{"compound": "C", "space_group": "Fd-3m", "system": "N on C's site next to a vacancy of C, net spin 1 μB at charge 0 and 2 μB at charge -1", "method": "DD-r2SCAN", "remark": "may be a broken-symmetry spin state; such values missed their lab check", "vertical emission energy if radiative (electron capture at charge 0) [eV]": 2.67, "vertical photoionization energy (electron release from charge -1) [eV]": 2.90, "vertical emission energy if radiative (hole capture at charge -1) [eV]": 2.69, "vertical photoionization energy (hole release from charge 0) [eV]": 2.92}
{"compound": "InGaZnO4", "system": "recoiling O atom, layered, Ga/Zn-ordered structure, axes b < a < c, bonded to 3 In and 1 Zn, 182-atom cell at 0 K, kicked about 3° off [010], 43° from pointing at a bonded neighbour, on a line that passes 0.2 Å from the O atom 3.3 Å ahead", "method": "r2SCAN molecular dynamics", "remark": "this method missed its lab check in oxides; may be off, as a trajectory didn't conserve energy well; may depend on the k-points and the cell's size", "threshold displacement energy (for any lasting damage) [eV]": 13.7, "threshold displacement energy (for a Frenkel pair, not necessarily of the struck atom) [eV]": 13.7}
{"compound": "Pca2₁ ZrO2 with 6.25% Lu on cation sites, compensated by vacancies on 1.56% of O sites", "system": "clamped to the polar phase's (111) plane at -2% biaxial strain, in its own lowest orientation, one quasi-random Zr30Lu2O63 cell", "method": "DFT-PBEsol", "remark": "not checked against measurements", "shortest edge of the pseudocubic cell [Å]": 5.035, "middle edge of the pseudocubic cell [Å]": 5.065, "longest edge of the pseudocubic cell [Å]": 5.212}
{"compound": "bare monoclinic ZrO2(-111)", "system": "reaction InMe3 → InMe2* + Me* (dissociative adsorption), 1.33 nm² cell", "method": "r2SCAN+rVV10", "length of the new In-O bond in the product [Å]": 2.14, "length of the new C-Zr bond in the product [Å]": 2.27}
{"compound": "gaseous Co(SiH3)(CO)3", "system": "name: tricarbonyl(silyl)cobalt", "method": "binary-encounter-Bethe (BEB) theory on G0W0 levels//ωB97X-D3(BJ)", "remark": "not checked against measurements", "total electron-impact ionization cross section at 10 eV [Å²]": 0.342, "total electron-impact ionization cross section at 12 eV [Å²]": 0.947, "total electron-impact ionization cross section at 15 eV [Å²]": 2.01, "total electron-impact ionization cross section at 20 eV [Å²]": 5.01, "total electron-impact ionization cross section at 30 eV [Å²]": 10.2, "total electron-impact ionization cross section at 50 eV [Å²]": 15.0}
{"compound": "wurtzite GaN alloyed with Gd at 33.3% of the cation sites", "system": "(0001) film at -1% biaxial strain, one quasi-random Ga32Gd16N48 cell, uniform polarization reversal through the layered hexagonal structure", "method": "HSE06 on r2SCAN+rVV10 geometries", "remark": "not checked against measurements", "switching barrier [meV per formula unit]": 381.9}
{"compound": "GaN", "system": "F in an interstitial position neighboring Ca replacing Ga, charge -2, Cs symmetry, local vibrational mode: the 4th highest of 8 found about its light atoms, mostly of atoms other than the defect's F, in a phonon gap", "method": "DFT-r2SCAN", "remark": "its lab check passed, but had no case like this; further local modes may be missing", "harmonic wavenumber [cm-1]": 511}
{"compound": "As dangling bond (backed by one Al, one Ga and one In) with added Cl near the interface of Al2O3 on As-terminated In0.5Ga0.5As(001)", "system": "1.1 Å into the In0.5Ga0.5As from interface 1, the upper As-terminated (001) face of In0.5Ga0.5As against Al2O3", "method": "DFT-HSE06", "remark": "one site in one model; the site was built around H, so may be tight; a lower structure may be missing; the passivant doesn't stay bonded at the defect; the defect moves or rebonds away from this site; not checked against measurements", "binding energy (positive if bound) relative to a free Cl atom (charge 0 before and after) [eV]": 3.52, "binding energy (positive if bound) relative to a free Cl atom (Fermi level at the VBM of In0.5Ga0.5As) [eV]": 2.97, "binding energy (positive if bound) relative to a free Cl atom (Fermi level at mid-gap of In0.5Ga0.5As) [eV]": 3.23, "binding energy (positive if bound) relative to a free Cl atom (Fermi level at the CBM of In0.5Ga0.5As) [eV]": 3.49}
{"compound": "the aqueous cleavage of the Si-Si bond of Si(SiH3)F2-SiH3 (a cluster model of silicon) by water", "system": "2 further explicit waters, in pure water, associative path", "method": "LC-ωPBE-D3(BJ)/SMD//B3LYP-D4", "remark": "this method missed its lab check; the change with temperature is unreliable", "log10 of the Eyring rate per bond in s⁻¹ (80 °C, in pure water)": -4.7, "log10 of the Eyring rate per bond in s⁻¹ (160 °C, in pure water)": -3.1}
{"compound": "Pca2₁ HfO2 with 6.25% Sc on cation sites, compensated by vacancies on 1.56% of O sites", "system": "(001) film at 0% biaxial strain, one quasi-random Hf30Sc2O63 cell, uniform polarization reversal with the polar and spacer layers swapping roles", "method": "HSE06 on r2SCAN+rVV10 geometries", "calculated band gap (at the transition state) [eV]": 5.65}
{"compound": "reaction CH* → C* + H* on Co/Si-terminated CoSi(100) precovered with 15.4 Si per nm²", "system": "1.17 nm² cell", "method": "harmonic transition-state theory on optB88-vdW//rev-vdW-DF2", "remark": "the same calculation in rev-vdW-DF2 missed its lab check on clean surfaces' barriers; the surface itself rearranges; the layer rearranges into a higher form than its reference, and a lower one may exist", "log10 of the backward rate constant in s⁻¹ (300 °C, per site at unit coverages)": 0.1}
{"compound": "gas-phase dissociation BMe3(NHMe2)⁺ → BMe2(NHMe2) + CH3⁺", "method": "ωB97M-V//ωB97X-D3(BJ)", "remark": "not checked against measurements", "dissociation energy at 0 K [eV]": 5.72}
{"compound": "reaction HCOOH* → HCO* + OH* on Ru(10-15) precovered with 2.2 tmm per nm²", "system": "1.35 nm² cell, tmm: trimethylenemethane", "method": "rev-vdW-DF2", "remark": "the layer has a lower arrangement that the search missed; counts from the reactant's rearranged layer; the search may have missed a lower arrangement of the layer", "C-O distance in the transition state (breaking bond) [Å]": 2.12, "magnitude of the transition state's imaginary frequency (rigid slab) [cm-1]": 161, "net Bader charge on the adsorbate in the transition state [e]": -0.78, "zero-point correction to the forward barrier [eV]": -0.08}
{"compound": "bare (110)-oriented copper surface", "system": "ordered monolayer of the carboxylic acid C5H10O2 (R-COOH → RCOO* + ½ H2, R = butyl), 5.58 molecules per nm², 1 per cell", "method": "BEEF-vdW on rev-vdW-DF2 geometries", "remark": "not checked against measurements; a thicker slab binds a little more weakly", "reaction energy per molecule (from the uncoated surface and the gas, negative if favourable) [eV]": -0.95}
{"compound": "monoclinic HfO2", "space_group": "P21/c", "system": "Ti replacing Hf neighboring F replacing O, charge 0, spin 1/2, on the O site with 3 Hf at a mean 2.08 Å, about C1 symmetry, nucleus: Ti with 6 O at 2.00 to 2.32 Å and 1 F at 2.21 Å, part of the defect and with the most spin", "method": "DFT-HSE06", "remark": "transition-metal guests' couplings missed their lab check; the orbital term is left out, and may be large", "axial ⁴⁷Ti hyperfine coupling b (A∥ = a + 2b) [MHz]": 18.2}
{"compound": "Si3H8(a) → SiH3SiH2(a) + SiH3(a) on Si-terminated CoSi2(111) with 3.6 adsorbed CO per nm²", "system": "1.12 nm² cell", "method": "harmonic transition-state theory on r2SCAN+rVV10//rev-vdW-DF2", "remark": "the same calculation in rev-vdW-DF2 missed its lab check on clean surfaces' barriers; an adsorbed state may be short-lived", "log10 of the backward rate constant in s⁻¹ (300 °C, per site at unit coverages)": -5.7}